Calculated properties

At the HSE06 level, Sn substitutional at the Mo site of freestanding single-layer 2H-MoTe2 (remark: such sites, shapes and spins missed their lab check) shows a distance from the Sn atom to its nearest neighbour, Te (charge +1) of 2.89 Å, a Bader charge of the Sn atom (charge +1) of 0.91 e, a distance from the Sn atom to its nearest neighbour, Te (charge 0) of 2.87 Å, a Bader charge of the Sn atom (charge 0) of 0.92 e, a distance from the Sn atom to its nearest neighbour, Te (charge -1) of 2.85 Å and a Bader charge of the Sn atom (charge -1) of 0.93 e.

According to HSE06, Sn on As's site in alpha-As2Te3 (C2/m) (on the 4i site with 6 Te neighbours at a mean 2.87 Å) has a distance from the Sn atom to its nearest neighbour, Te (charge +1) of 2.85 Å, a displacement of the Sn atom from the lattice site (charge +1) of 0.13 Å, a distance from the Sn atom to its nearest neighbour, Te (charge 0) of 2.90 Å, a displacement of the Sn atom from the lattice site (charge 0) of 0.02 Å, a distance from the Sn atom to its nearest neighbour, Te (charge -1) of 2.97 Å and a displacement of the Sn atom from the lattice site (charge -1) of 0.11 Å.

According to DD-RSH-CAM, Sn on Te's site in trigonal Te (P3121) (remark: this charge state isn't settled) has a distance from the Sn atom to its nearest neighbour, Te (charge 0) of 2.90 Å, a displacement of the Sn atom from the lattice site (charge 0) of 0.17 Å, a distance from the Sn atom to its nearest neighbour, Te (charge -1) of 2.92 Å, a displacement of the Sn atom from the lattice site (charge -1) of 0.18 Å, a distance from the Sn atom to its nearest neighbour, Te (charge -2) of 2.94 Å and a displacement of the Sn atom from the lattice site (charge -2) of 0.19 Å.